Computed values

Task: estimate the PBEsol+DMFT result for a TaMoSi(100) slab [Pnma, No. 62] (3.4 Å film).
Answer: max. long-lived d moment (PM state) 0.105 μ_B, maximum short-time (τ = 0) d-shell moment 1.765 μ_B and QP mass enhancement 1.057

Q: What does PBEsol+DMFT give for Sc$_{2}$Co$_{3}$Ga [R$\bar{3}$m, No. 166]?
A: The max. long-lived d moment (PM state) is 0.291 μ_B and the maximum short-time (τ = 0) d-shell moment is 1.450 μ_B.